[r²SCAN] O2SYb2 in P-3m1: absolute value of the nuclear quadrupole coupling constant of sulfur = 7.21 MHz, highest S NQR frequency = 3.61 MHz